Calculated properties

When P-3m1 Nd2O2Se(0001) on P4/mmm K2PdCl4(100), fit 2 is calculated with r2SCAN+rVV10, the work of separation (WoS) is 0.252 J/m², the smallest cross-interface atomic separation is 2.44 angstrom and the interface dipole potential is 1.86 eV.
We ran HSE06 + SOC on AlxGa1−xP (x = 0.5)/AlP, pseudomorphic on AlP(001) and found that its CBO (AlP relative to Al0.5Ga0.5P) is -0.278 eV, its VBO (Al0.5Ga0.5P relative to AlP) is 0.318 eV, its computed Eg(Al0.5Ga0.5P) is 2.21 eV and its computed Eg(AlP) is 2.25 eV.
When orthorhombic RuP2(001)/hexagonal MoTe2(0001) is calculated with r2SCAN+rVV10 with HSE06 band edges, the VBO (RuP2 relative to MoTe2) is 0.0401 eV and the CBO (RuP2 relative to MoTe2) is -0.122 eV.
We ran r2SCAN+rVV10 with HSE06 band edges on 6H SiC(0001)B/hexagonal MoS2(0001) and found that its VBO (SiC relative to MoS2) is -0.163 eV and its CBO (SiC relative to MoS2) is 1.30 eV.
When Al0.375Ga0.625As0.4375Sb0.5625/In0.5Ga0.5As0.9375Sb0.0625, pseudomorphic on InP(001) is calculated with HSE06 + SOC, the CBO (In0.5Ga0.5As0.9375Sb0.0625 relative to Al0.375Ga0.625As0.4375Sb0.5625) is -0.853 eV, the VBO (Al0.375Ga0.625As0.4375Sb0.5625 relative to In0.5Ga0.5As0.9375Sb0.0625) is 0.203 eV, the computed Eg(Al0.375Ga0.625As0.4375Sb0.5625) is 1.21 eV and the computed Eg(In0.5Ga0.5As0.9375Sb0.0625) is 0.562 eV.
We ran r2SCAN+rVV10 on hexagonal Yb3Si5(10-10) covered by bcc Na(100) and found that its work of separation (WoS) is 1.05 J/m² and its smallest cross-interface atomic separation is 2.96 angstrom.
We ran r2SCAN+rVV10 with HSE06 band edges on rhombohedral Sb2Te2Se(0001)/hexagonal WSe2(0001) and found that its VBO (Sb2Te2Se relative to WSe2) is 0.272 eV and its CBO (Sb2Te2Se relative to WSe2) is -0.937 eV.
We ran r2SCAN+rVV10 on orthorhombic PdGe(011) covered by fcc Pt(111) and found that its work of separation (WoS) is 3.14 J/m², its smallest cross-interface atomic separation is 2.33 angstrom and its Φ(Pt) − Φ(PdGe) is 1.09 eV.